{"formula": "the gas-phase ion-pair formation e⁻ + P(NH2)(OtBu)2 → P(OtBu)2⁺ + NH2⁻ + e⁻", "xc": "B2GP-PLYP-D3(BJ)//ωB97X-D3(BJ)", "remark": "not checked against measurements", "reaction threshold energy from thermochemistry at 0 K [eV]": 8.60}
{"formula": "gas-phase electron-impact dissociative ionization Cr(CO)4(OH2) + e⁻ → H2O⁺ + Cr(CO)4 + 2e⁻", "xc": "r2SCAN-D4//ωB97X-D3(BJ)", "remark": "not checked against measurements", "reaction threshold energy from thermochemistry at 0 K [eV]": 13.45}
{"formula": "gas-phase dissociative electron attachment e⁻ + Ge(NH2)(dmamp) → Ge(dmamp) + NH2⁻", "case": "dmamp: 1-dimethylamino-2-methyl-2-propoxo", "xc": "r2SCAN-D4//ωB97X-D3(BJ)", "remark": "not checked against measurements", "reaction threshold energy from thermochemistry at 0 K [eV]": 2.79}
{"formula": "gas-phase dissociative ionization e⁻ + SePhCl → SePh + Cl⁺ + 2 e⁻", "xc": "ωB97M-V//ωB97X-D3(BJ)", "remark": "not checked against measurements", "reaction threshold energy from thermochemistry at 0 K [eV]": 15.47}
{"formula": "gas-phase dissociative electron attachment e⁻ + Ta(NEt)I3 → TaI3 + NEt⁻", "xc": "CCSD(T)//ωB97X-D3(BJ)", "remark": "not checked against measurements; a ground state's spin is unsure; spin-contaminated", "reaction threshold energy from thermochemistry at 0 K [eV]": 6.27}
{"formula": "the gas-phase dissociative electron attachment e⁻ + Mg(OH)(dmap) → Mg(dmap)⁻ + OH", "case": "dmap: 1-dimethylamino-2-propoxo", "xc": "ωB97M-V//ωB97X-D3(BJ)", "remark": "not checked against measurements", "reaction threshold energy from thermochemistry at 0 K [eV]": 4.23}
{"formula": "gas-phase electron-impact dissociative ionization TaF5(NH3) + e⁻ → NH3⁺ + TaF5 + 2e⁻", "xc": "CCSD(T)//ωB97X-D3(BJ)", "remark": "not checked against measurements", "reaction threshold energy from thermochemistry at 0 K [eV]": 11.47}
{"formula": "gas-phase dissociative ionization e⁻ + CoF(iPr-amd) → Co(iPr-amd)⁺ + F + 2 e⁻", "case": "iPr-amd: N,N'-diisopropylacetamidinato", "xc": "B2GP-PLYP-D3(BJ)//ωB97X-D3(BJ)", "remark": "not checked against measurements", "reaction threshold energy from thermochemistry at 0 K [eV]": 11.46}
{"formula": "gas-phase dissociative ionization e⁻ + MnCp(CO)(CNMe) → MnCp(CO) + CNMe⁺ + 2 e⁻", "case": "CNMe: methyl isocyanide", "xc": "r2SCAN-D4//ωB97X-D3(BJ)", "remark": "not checked against measurements; a ground state's spin is unsure", "reaction threshold energy from thermochemistry at 0 K [eV]": 12.72}
{"formula": "gas-phase dissociative ionization e⁻ + LaH(NMe2)2 → LaH(NMe2) + NMe2⁺ (rearranged) + 2 e⁻", "xc": "PBE0-D3(BJ)//ωB97X-D3(BJ)", "remark": "not checked against measurements", "reaction threshold energy from thermochemistry at 0 K [eV]": 9.33}
{"formula": "gas-phase dissociative electron attachment e⁻ + NbO(OH)(OiPr)2 → Nb(OH)(OiPr)2 + O⁻", "xc": "ωB97M-V//ωB97X-D3(BJ)", "remark": "not checked against measurements; a ground state's spin is unsure", "reaction threshold energy from thermochemistry at 0 K [eV]": 6.11}
{"formula": "gas-phase dissociative electron attachment e⁻ + YH(tBu)2 → YH(tBu)⁻ (rearranged) + tBu", "xc": "r2SCAN-D4//ωB97X-D3(BJ)", "remark": "not checked against measurements", "reaction threshold energy from thermochemistry at 0 K [eV]": 1.64}